{"formula": "AgInSiSe4", "sg": "I-4", "xc": "r²SCAN+rVV10", "electron mass (in the ab plane) [m_e]": 0.18, "electron mass (along c) [m_e]": 0.35}
{"formula": "TlBaScF6", "sg": "P312", "xc": "r2SCAN", "electron mass (in the ab plane) [m_e]": 2.3, "electron mass (along c) [m_e]": 0.55}
{"formula": "CsPrZnTe3", "sg": "Cmcm", "xc": "r²SCAN+rVV10", "electron mass (along a) [m_e]": 0.24, "electron mass (along c) [m_e]": 1.1, "electron mass (along b) [m_e]": 2.7}
{"formula": "C12H12BIN8Pb", "sg": "P-1", "xc": "r²SCAN+rVV10", "electron mass (at 17° from [011]) [m_e]": 1.9, "electron mass (at 16° from [01−1]) [m_e]": 5.5, "electron mass (at 12° from the normal to the bc plane) [m_e]": 37}
{"formula": "LiZn4As3", "sg": "R-3m", "xc": "r2SCAN", "electron mass (in the ab plane) [m_e]": 0.22, "electron mass (along c) [m_e]": 0.25}
{"formula": "AsP2O7", "sg": "P1", "xc": "r2SCAN", "electron mass (at 10° from b) [m_e]": 3.4, "electron mass (at 25° from [10−1]) [m_e]": 4.8, "electron mass (at 17° from [101]) [m_e]": 7.0}
{"formula": "cyclopentadienylzirconium tribromide", "sg": "P-1", "xc": "r²SCAN+rVV10", "electron mass (at 7° from [011]) [m_e]": 9.0, "electron mass (at 19° from a) [m_e]": 31, "electron mass (at 12° from [11−1]) [m_e]": 49}
{"formula": "C6H5F3N2OS", "sg": "Pnma", "xc": "r²SCAN+rVV10", "electron mass (along b) [m_e]": 13, "electron mass (along c) [m_e]": 14}
{"formula": "SrCPH6I3", "sg": "Pm", "xc": "r2SCAN", "electron mass (at 7° from a) [m_e]": 0.51, "electron mass (at 7° from the normal to the ab plane) [m_e]": 0.57, "electron mass (along b) [m_e]": 0.62}
{"formula": "RbLiTcCl6", "sg": "P-31c", "xc": "r²SCAN+rVV10", "electron mass (in the ab plane) [m_e]": 11, "electron mass (along c) [m_e]": 46}
{"formula": "Np2H2BrCl3", "sg": "Pm", "xc": "r²SCAN+rVV10", "electron mass (along b) [m_e]": 4.3, "electron mass (along a) [m_e]": 31}
{"formula": "FeUI6", "sg": "C2/m", "xc": "r²SCAN+U+rVV10", "electron mass (at 2° from c) [m_e]": 11}
{"formula": "Ag2GeSe2S", "sg": "Cmc21", "xc": "r²SCAN+rVV10", "electron mass (along c) [m_e]": 0.095, "electron mass (along b) [m_e]": 0.16, "electron mass (along a) [m_e]": 0.18}
{"formula": "Na3CeSb2S6", "sg": "C2/m", "xc": "r2SCAN", "electron mass (along a) [m_e]": 1.2, "electron mass (along b) [m_e]": 1.4, "electron mass (normal to the ab plane) [m_e]": 8.1}
{"formula": "trithiazyl trifluoride", "sg": "R-3", "xc": "r²SCAN+rVV10", "electron mass (in the ab plane) [m_e]": 9.1, "electron mass (along c) [m_e]": 1.5}
{"formula": "Na4BeF6", "sg": "Cc", "xc": "r2SCAN", "electron mass (at 4° from [10−1]) [m_e]": 0.63, "electron mass (across that direction) [m_e]": 0.64}
{"formula": "Na2BiInS4", "sg": "P2/m", "xc": "r2SCAN", "electron mass (along b) [m_e]": 0.26, "electron mass (at 4° from a) [m_e]": 0.31, "electron mass (at 4° from the normal to the ab plane) [m_e]": 0.36}
{"formula": "Sr2ZnBi2", "sg": "Pbcm", "xc": "r²SCAN+rVV10", "electron mass (along c) [m_e]": 0.49, "electron mass (along a) [m_e]": 0.93, "electron mass (along b) [m_e]": 1.1}
{"formula": "CsPbHoBr6", "sg": "P312", "xc": "r²SCAN+rVV10", "electron mass (in the ab plane) [m_e]": 1.4, "electron mass (along c) [m_e]": 2.2}
{"formula": "Na2CoPt2O6", "sg": "C2/m", "xc": "r²SCAN+U", "electron mass (along b) [m_e]": 1.3, "electron mass (at 16° from a) [m_e]": 1.4, "electron mass (at 16° from the normal to the ab plane) [m_e]": 3.3}
{"formula": "Ba4MgGe2N6", "sg": "Fddd", "xc": "r2SCAN", "electron mass (along a) [m_e]": 0.41, "electron mass (along c) [m_e]": 0.53, "electron mass (along b) [m_e]": 0.77}
{"formula": "LiPuO4", "sg": "P21/c", "xc": "r2SCAN", "electron mass (along c) [m_e]": 2.1, "electron mass (along b) [m_e]": 3.1}
{"formula": "Ra3Sc4O9", "sg": "R-3m", "xc": "r2SCAN", "electron mass (in the ab plane) [m_e]": 0.98, "electron mass (along c) [m_e]": 0.59}
{"formula": "gordonite (MgAl2(PO4)2(OH)2·8H2O)", "xc": "r2SCAN", "electron mass (at 22° from [011]) [m_e]": 0.50, "electron mass (at 34° from [101]) [m_e]": 0.51, "electron mass (at 17° from [11−1]) [m_e]": 0.53}
{"formula": "La2InGaO6", "sg": "P21/c", "xc": "r2SCAN", "electron mass (along b) [m_e]": 0.43, "electron mass (at 6° from the normal to the ab plane) [m_e]": 0.55, "electron mass (at 6° from a) [m_e]": 0.60}
{"formula": "CsTiBr3", "sg": "C2/m", "xc": "r²SCAN+U+rVV10", "electron mass (at 2° from c) [m_e]": 13, "electron mass (at 2° from the normal to the bc plane) [m_e]": 29}
{"formula": "MgHg2S3", "sg": "Imm2", "xc": "r²SCAN+rVV10", "electron mass (along a) [m_e]": 0.13, "electron mass (along b) [m_e]": 0.15, "electron mass (along c) [m_e]": 0.15}
{"formula": "Zn2Mn3O8", "sg": "C2/m", "xc": "r²SCAN+U", "electron mass (at 13° from the normal to the ab plane) [m_e]": 0.78, "electron mass (along b) [m_e]": 1.7, "electron mass (at 13° from a) [m_e]": 2.1}
{"formula": "FrIO3", "sg": "R3m", "xc": "r2SCAN", "electron mass (in the ab plane) [m_e]": 0.78, "electron mass (along c) [m_e]": 0.71}
{"formula": "KZn2(HPO4)(PO4)", "sg": "P-1", "xc": "r2SCAN", "electron mass (at 16° from the normal to the ac plane) [m_e]": 0.51, "electron mass (at 14° from a) [m_e]": 0.54, "electron mass (at 7° from the normal to the ab plane) [m_e]": 0.59}
{"formula": "CsRb3Se2", "sg": "Pmc21", "xc": "r²SCAN+rVV10", "electron mass (along c) [m_e]": 0.29, "electron mass (along b) [m_e]": 0.29, "electron mass (along a) [m_e]": 0.30}
{"formula": "NaTl2SbCl6", "sg": "P21/c", "xc": "r²SCAN+rVV10", "electron mass (along b) [m_e]": 0.75, "electron mass (at 7° from the normal to the bc plane) [m_e]": 1.1, "electron mass (at 7° from c) [m_e]": 1.5}